DFT results

Within r2SCAN+rVV10, the initially bare surface of amorphous HfO2 with sulfur replacing 2.5 oxygen atoms per square nanometer (1.20 nm^2 surface supercell) (remark: a rebuilt layer, which a real surface needn't reach; from a provisional projection; one patch of a glass that a learned potential made) is found to have a mean S-Hf ICOHP (added S bonded to 3 Hf) of -3.61 eV and a mean S-Hf bond order ICOBI (added S bonded to 3 Hf) of 0.62.